DFT results

According to HSE06, Zn(NH3)2(NH2)Br [P21/c] has a calculated least direct gap of 5.16 eV and a calculated band gap with spin-orbit coupling of 5.13 eV.
According to r2SCAN, BaCo2Ga9 [P6/mmm] has a states at the Fermi level per eV per atom of its element (Ba 5d) of 0.15, a states at the Fermi level per eV per atom of its element (Co 3d) of 0.23, a states at the Fermi level per eV per atom of its element (Ga 4s) of 0.018 and a states at the Fermi level per eV per atom of its element (Ga 4p) of 0.094.